- Na₂O₄PbTi (I4̄m2): MACE-MPA-0 (machine-learned potential) volume 14 Å³/atom
- NbO₆PbSr₂ (P4/mmm): r²SCAN volume 15 Å³/atom
- BiSbV₃ (R3̄m), +0.5% isotropic strain within the (0001) plane: PET-OMat-S (machine-learned potential) volume 18 Å³/atom
- Ga2GeSiO7 (Cm): GGA-PBEsol volume 11 Å³/atom
- Ba₂FeNbO₆ (P4/mmm), P4/mmm before relaxation: r²SCAN (remark: not the ground state) volume 13 Å³/atom
- GeO₄Sn (Pmn2₁), +2% isotropic strain within the (010) plane: GGA-PBE volume 11 Å³/atom
- Zn2SSe (P3m1): LDA volume 20 Å³/atom
- IrPtW₂ (Pmm2), -0.75% isotropic strain within the (100) plane: r²SCAN volume 15 Å³/atom